DFT results

heavily As-doped Si₃Ge (P-4m2) with 6.25% substitution on the Ge sublattice (7.5×10²⁰ cm⁻³), periodically doped ordered alloy, neutral impurities, r2SCAN cell parameters from before doping, excluding SOC by TASK on r2SCAN geometries (remark: not checked against measurements) => scattering potential of the dopant for conduction electrons (product of cell volume and r.m.s. matrix element, wave vector change 0.57 Å⁻¹, 0.21 eV from the band edge) 30 eV Å³
SnO2 (P42/mnm) with Hf on 3.12% of the Sn sites (8.6×10²⁰ cm⁻³), periodic array of neutral dopants, at the undoped r2SCAN lattice, no spin-orbit coupling by TASK on r2SCAN geometries (remark: not checked against measurements) => scattering potential of the dopant for conduction electrons (product of cell volume and r.m.s. matrix element, wave vector change 0.66 Å⁻¹, 1.28 eV from the band edge) 69 eV Å³
3C-SiC (space group F-43m) with 1.56% of the C atoms replaced by Ge (7.6×10²⁰ cm⁻³), periodic dopants in the neutral charge state, lattice vectors of the r2SCAN-relaxed undoped host, spin-orbit effects omitted by r²SCAN (remark: not checked against measurements) => scattering potential of the dopant for conduction electrons (product of cell volume and r.m.s. matrix element, wave vector change 1.44 Å⁻¹, 0.00 eV from the band edge) 60 eV Å³
ZnO (P63mc) with Sc on 6.25% of the Zn sites (2.6×10²¹ cm⁻³), periodic array of neutral dopants, at the undoped r2SCAN lattice, no spin-orbit coupling by r²SCAN (remark: not checked against measurements) => scattering potential of the dopant for conduction electrons (product of cell volume and r.m.s. matrix element, wave vector change 0.60 Å⁻¹, 1.05 eV from the band edge) 17 eV Å³